TiN (space group Fm-3m, cubic), open step along [11-2] on the N-terminated (111) surface, unreconstructed single-layer step, from vicinal (7 11 9) with terrace width 13.4 Å, most stable edge termination in PBEsol at midpoint chemical potentials, its lowest-coordinated atom being 3-fold coordinated N, deficient by 1 N per period relative to the bulk and terraces
functional: DFT (PBEsol)
decrease in step formation energy per step period upon structural relaxation: -2302 meV
number of extra broken bonds per step period relative to the terraces (2.53 Å cutoff): 0.00
period along the step edge: 5.16 angstrom
step height: 2.43 angstrom